Simulation summary

DD-RSH-CAM with spin-orbit coupling predicts that BaH$_{2}$SI$_{2}$ (space group Pnma, orthorhombic) has a computed excess of the least direct gap over the band gap by DD-RSH-CAM of 0.00 eV.

r2SCAN gives Na$_{2}$CuTaS$_{4}$ (space group I-42m, tetragonal) a static permittivity of 15.

r2SCAN+rVV10 predicts that BaMgH$_{4}$ (space group Cmcm, orthorhombic) has a lowest optical vibration at Γ of 76 cm⁻¹, a highest vibration at Γ, with the longitudinal shift of 1496 cm⁻¹ and a mean frequency of the polar vibrations of 125 cm⁻¹.

r2SCAN+rVV10 predicts that LiScTe$_{2}$ (space group P-3m1, trigonal) (remark: without LO-TO splitting) has a top optical phonon of 316 cm-1.

HSE06 predicts that Mg$_{3}$Co$_{2}$O$_{6}$ (space group C2/m, monoclinic) has a computed least direct gap of 4.01 eV.

r2SCAN predicts that Na$_{2}$MgPt$_{3}$ (space group R-3m, rhombohedral) has a net moment of 0.0 μB/atom.

linear response in PBEsol predicts that YPt5P (space group P4/mmm) has an electron-phonon coupling λ of 0.19.

vdW-DF3-opt2 predicts that Lu$_{2}$GeI$_{2}$ (space group R-3m, rhombohedral) has a volume of 30 Å³/atom.

r2SCAN, from the optical spectrum predicts that ordered Mg$_{1.5}$Hg$_{0.5}$Pd (space group P4/mmm, tetragonal) has a plasma energy of the free electrons of 7.24 eV.

vdW-DF3-opt2 predicts that chlorine nitrate (space group P2$_{1}$, monoclinic) has a net moment of 0.0 μB/atom.

r2SCAN+rVV10 gives SnBrF (space group Pnma, orthorhombic) a highest vibration at Γ, without the longitudinal shift of 317 cm⁻¹, a strongest Raman line between 120 and 400 cm⁻¹ of 159 cm⁻¹, a scattering efficiency of the strongest Raman line between 120 and 400 cm⁻¹ of 1739.8 10⁻⁹ per cm and steradian, a scattering efficiency of all the Raman lines between 120 and 400 cm⁻¹, longitudinal ones aside of 2238.4 10⁻⁹ per cm and steradian and a share of the strongest Raman line between 120 and 400 cm⁻¹ in the spectrum's area of 55 %.

r2SCAN predicts that Cs2Pb2Si4O11 (space group P-1) has a net moment of 0.0 μB/atom.